Calculated properties

According to a constant relaxation time in r2SCAN with spin-orbit coupling, rock-salt LaP (Fm-3m) (temperature: 300) has a thermopower of the undoped material at 300 K of -110 μV K⁻¹.
At the mBJ level, orthorhombic Rb2AgAs (Cmcm) shows a mBJ-calculated energy gap Eg of 1.98 eV.
According to an independent-particle absorption spectrum (r2SCAN+rVV10, shifted to HSE06's gap), InGaSe2 (P63mc) has a birefringence at 589 nm of 0.050, a RI at 589 nm of 2.99 and a calculated absorption onset offset E_onset − Eg of 0.17 eV.
According to r2SCAN+rVV10, tetragonal KMg2BiTe (I4mm) has a ρ of 4.30 g/cm3, an energy relative to the most stable decomposition products of 0 meV atom⁻¹ and a cohesive energy per atom of 2.71 eV atom⁻¹.